{"compound": "C₃Se₈", "space_group": "#2", "system": "at 1 GPa", "method": "rev-vdW-DF2", "volume [Å³/atom]": 21.9}
{"compound": "AlGaRe₂Si₂", "space_group": "#99", "method": "DFT (r2SCAN)", "volume [Å³/atom]": 13.5}